Computed values

According to r²SCAN, ordered Hf0.5Ti0.5As in P-3m1 has an elastic constant (C11) of 196 GPa, an elastic constant (C12) of 83.1 GPa, an elastic constant (C13) of 95.7 GPa, an elastic constant (C33) of 220 GPa, an elastic constant (C44) of 119 GPa and an elastic constant (C14) of -5.3 GPa. According to r²SCAN, orthorhombic BaGe2 has an elastic constant (C44) of 19.9 GPa, an elastic constant (C55) of 22.8 GPa and an elastic constant (C66) of 22.4 GPa. According to r2SCAN+rVV10, Cs2CoSe2 in Ibam has a magnetic moment of 0.0 μB/atom. At the r2SCAN+rVV10 level, Rb4CeY3Te8 in R-3m shows a site moments (Ce) of 1.04 μB. According to r2SCAN shifted to the HSE06 gap, ScCm2TaO7 in Imma has a refractive index at long wavelengths of 2.11, an electronic permittivity of 4.43, a refractive index at 589 nm of 2.15, a birefringence at long wavelengths of 0.046, a birefringence at 589 nm of 0.051 and a Abbe number of 35. At the r2SCAN+U level, Ba2MnSi2O7Cl in P4bm shows a hole mass (in the ab plane) of 45 m_e and a hole mass (along c) of 1.4 m_e. At the r2SCAN shifted to the HSE06 gap level, ZnAlF5 in C2/c shows an onset of direct absorption at 1 per μm of 8.74 eV, a calculated onset above band gap of 0.71 eV, an onset of direct absorption at 10 per μm of 9.29 eV, a direct absorption at 589 nm of 0.00 per μm and an efficiency of an ideal solar cell 0.5 μm thick by direct absorption of 0.0 %. At the r²SCAN level, AlTaO4 in Cmmm shows a calculated least direct gap of 2.41 eV and a calculated band gap with spin-orbit coupling of 2.41 eV. According to r²SCAN, Mg5CuGa2 in P63/mmc has a nearest neighbours (Cu–Ga) of 2.42 Å, a nearest neighbours (Mg–Cu) of 2.64 Å and a nearest neighbours (Mg–Ga) of 2.77 Å. According to r²SCAN, Mg3NiRh2Zn3 in P-62m has a nearest neighbours (Ni–Zn) of 2.51 Å, a nearest neighbours (Rh–Zn) of 2.61 Å and a nearest neighbours (Mg–Rh) of 2.69 Å. At the r²SCAN level, Ca2Ni5Zn12 in R-3m shows a wavelength (dip in reflectance) of 480 nm and a reflectance (dip in reflectance) of 53 %. At the r²SCAN level, Ni2AuZn8 in C2/m shows a resistivity times mean free path along worst axis of 13.6 ×10⁻¹⁶ Ω m². According to r2SCAN+rVV10, KBiSnCl6 in P42nm has a field gradient Vzz (K) of 0.39 ×10²¹ V/m², a field gradient's asymmetry (K) of 0.71, a quadrupole coupling size (K) of 0.572 MHz, a highest NQR line (K) of 0.309 MHz, a field gradient Vzz (Bi) of 6.10 ×10²¹ V/m² and a field gradient's asymmetry (Bi) of 0.31. According to r2SCAN+U+rVV10, KCu2Cl4 in Fddd has a nearest neighbours (Cu–Cl) of 2.34 Å and a nearest neighbours (K–Cl) of 3.00 Å. According to r2SCAN+rVV10 shifted to the HSE06 gap, Na3SmSc2Te6 in C2/m (remark: 4f levels left out) has a calculated onset above band gap of 0.74 eV, an onset of direct absorption at 10 per μm of 2.40 eV, a direct absorption at 589 nm of 0.00 per μm and an efficiency of an ideal solar cell 0.5 μm thick by direct absorption of 10.4 %. At the r²SCAN level, CaY3Ga2 in Pmc21 shows a magnetic moment of 0.0 μB/atom.